Simulation summary

bcc Mo symmetric tilt Σ9 (114)/[1-10] GB with As solute, 1 solute atom per 0.84 nm² by r²SCAN (remark: only its sign was checked against measurements) => free-surface minus interface segregation energy per solute atom (Rice-Wang, negative = embrittling), with the most stable site on either fracture surface -1.70 eV, change in ideal work of separation per area, solute in its most stable free-surface site on either side -0.32 J/m2
Mg at the Σ11 (332)[1-10] symmetric tilt grain boundary in fcc Al, one solute atom per 1.12 nm² by r²SCAN (remark: only its sign was checked against measurements) => free-surface minus interface segregation energy per solute atom (Rice-Wang, negative = embrittling), with the most stable site on either fracture surface -0.27 eV, change in ideal work of separation per area, solute in its most stable free-surface site on either side -0.04 J/m2
Al replacing Si at the coincidence heterointerface of the tetragonal polymorph of WSi2, (110) face, and the Ta-terminated (0001) face of WC-prototype TaN, area per solute 0.71 nm², supercell with 4:9 surface cells, rotation angle 0.2°, in-plane strains in TaN of 3.1% and 2.3% by PBEsol (remark: the same calculation in r2SCAN missed its lab check; an idealized interface, with no sites tried inside the TaN; the conductor would break within itself first) => ΔW_sep per solute atom (Rice-Wang), solute on the WSi2 fracture surface, negative for embrittlement 0.04 eV
hcp Ru (11-22)[1-100] symmetric tilt grain boundary containing Mg, 1 solute atom per 0.95 nm² by RPBE (remark: only its sign in r2SCAN was checked against measurements) => Rice-Wang embrittlement energy per solute atom, signed negative for embrittlers and positive for cohesion enhancers, solute not redistributed after cleavage -1.30 eV